Calculated properties

1. transition state for gas-phase ligand exchange between Co(CH2CHCH2)(CO)3 and TiCl4 to give CoCl(CO)3 and Ti(CH2CHCH2)Cl3, elementary step 2/2, S = 1 spin surface: ωB97X-D3(BJ) d(Ti–C) for the bond formed by the reaction 2.14 Å, Mayer bond index of the Ti-C bond that the reaction creates 1.04